alpha-SnO / optB86b-vdW / lowest optical phonon frequency at Γ (imaginary shown as negative): 112.0 cm-1
tetragonal CaMg2Pb [P4/mmm] / PBEsol / lowest optical phonon frequency at Γ (imaginary shown as negative): 78.08 cm-1
hexagonal La2ScGaO6 [P-6m2] / SevenNet-0 (machine-learned potential) / lowest optical phonon frequency at Γ (imaginary shown as negative): 77.73 cm-1
trigonal ordered In0.5Al0.5P [P3m1], (11-20)-plane biaxial strain: +2% / PBEsol / lowest optical phonon frequency at Γ (imaginary shown as negative): 76.28 cm-1
cubic Ca3NSb [Pm-3m] / LDA / lowest optical phonon frequency at Γ (imaginary shown as negative): 112.9 cm-1
trigonal Te [P3221] / PBEsol / lowest optical phonon frequency at Γ (imaginary shown as negative): 81.60 cm-1
rhombohedral ordered Ge0.25Si0.75 [R3m], (0001)-plane biaxial strain: -1% / Tersoff (force field) / lowest optical phonon frequency at Γ (imaginary shown as negative): 146.7 cm-1
trigonal ordered HgS0.5Se0.5 [P3m1] / PBEsol / lowest optical phonon frequency at Γ (imaginary shown as negative): 21.11 cm-1
hexagonal ordered HgS0.5Te0.5 [P63mc] / PBEsol / lowest optical phonon frequency at Γ (imaginary shown as negative): 15.29 cm-1
hexagonal InBN2 [P-6m2] / rev-vdW-DF2 / lowest optical phonon frequency at Γ (imaginary shown as negative): -284.1 cm-1
monoclinic Nb2VRe [P2/m], +1% axial strain in the [010] direction / PBEsol / lowest optical phonon frequency at Γ (imaginary shown as negative): 154.4 cm-1
tetragonal ZrSiS [P4/nmm], (001)-plane biaxial strain: +0.5% / MACE-MPA-0 (machine-learned potential) / lowest optical phonon frequency at Γ (imaginary shown as negative): 140.3 cm-1
cubic AuCu2In [F-43m] / SevenNet-l3i5 (machine-learned potential) / lowest optical phonon frequency at Γ (imaginary shown as negative): 79.41 cm-1
HgZnS2 [P63mc], +2.4% uniaxial strain along [11-20] / WC / lowest optical phonon frequency at Γ (imaginary shown as negative): 20.47 cm-1
Ga-I, +1% axial strain in the [010] direction / PET-OMat-S (machine-learned potential) / lowest optical phonon frequency at Γ (imaginary shown as negative): 62.62 cm-1
SnPbSi2O8 [Imm2] / MACE-MPA-0 (machine-learned potential) / lowest optical phonon frequency at Γ (imaginary shown as negative): -255.1 cm-1
InAs, (001)-plane biaxial strain: -2.4%, cell clamped out of plane / GFN1-xTB (tight binding) / lowest optical phonon frequency at Γ (imaginary shown as negative): 248.9 cm-1
cubic Au3La [Fm-3m] / vdW-DF-cx / lowest optical phonon frequency at Γ (imaginary shown as negative): 82.87 cm-1
MgHg5S6 [Cm] / PET-OMat-S (machine-learned potential) / lowest optical phonon frequency at Γ (imaginary shown as negative): 25.17 cm-1
Zr3PtSi4 [Pm] / SevenNet-0 (machine-learned potential) / lowest optical phonon frequency at Γ (imaginary shown as negative): 80.28 cm-1
tetragonal Ag6InSn [P4/mmm] / PET-OMat-S (machine-learned potential) / lowest optical phonon frequency at Γ (imaginary shown as negative): 57.27 cm-1
monoclinic PtPd2CoSi4 [Pm] / SevenNet-l3i5 (machine-learned potential) / lowest optical phonon frequency at Γ (imaginary shown as negative): 53.23 cm-1
monoclinic SnSiGe [Cm], (100)-plane biaxial strain: +1.6% / SevenNet-l3i5 (machine-learned potential) / lowest optical phonon frequency at Γ (imaginary shown as negative): 64.43 cm-1
ScSbGe2Te2 [P4mm] / PET-OMat-S (machine-learned potential) / lowest optical phonon frequency at Γ (imaginary shown as negative): -35.12 cm-1
tetragonal WSi2 [I4/mmm], +2.4% uniaxial strain along [110], other dimensions held / PBEsol / lowest optical phonon frequency at Γ (imaginary shown as negative): 228.2 cm-1
orthorhombic TiAl [Cmmm], with the lattice vectors of MoAl / rev-vdW-DF2 / lowest optical phonon frequency at Γ (imaginary shown as negative): 124.1 cm-1
quartz (SiO2) [P3221], (0001)-plane biaxial strain: -2% / BKS (force field) / lowest optical phonon frequency at Γ (imaginary shown as negative): 179.5 cm-1
orthorhombic Cu3AsSe2S2 [Cmm2] / PBE / lowest optical phonon frequency at Γ (imaginary shown as negative): -50.22 cm-1
GaInAsBi [R3m] / PBE / lowest optical phonon frequency at Γ (imaginary shown as negative): 35.16 cm-1
rhombohedral Y4Se3 [R-3m] / PET-OMAD-S (machine-learned potential) / lowest optical phonon frequency at Γ (imaginary shown as negative): 65.46 cm-1
monoclinic HfTi3Ge4Si4 [C2] / PET-OMat-S (machine-learned potential) / lowest optical phonon frequency at Γ (imaginary shown as negative): 80.08 cm-1
cubic CsPbBr3 [Pm-3m] / CHGNet 0.3.0+D3(BJ) (machine-learned potential) / lowest optical phonon frequency at Γ (imaginary shown as negative): -26.03 cm-1